Simulation summary

Within DFT-HSE06, U₂Ta (No. 139) is found to have a calculated band gap E_g of 0.00 eV.
Ti2FeIrCo2Al2 (P-4m2) was studied in MS-B86bl, where its calculated band gap E_g equals 0.00 eV.
BaMgZnGa₂ (No. 22) was studied in DFT-PBEsol, where its calculated band gap E_g equals 0.00 eV.
Cs₂LaInI₆ (No. 123) was studied in DFT (LDA), where its calculated band gap E_g equals 0.00 eV.